Hf2Sn2S5O3 (space group Cm); TPSS (remark: doubtful: it includes the strain energy of another functional's geometry); energy of mixing from HfSnO4 and HfSnS4 in the P-421m structure 92.17 meV/atom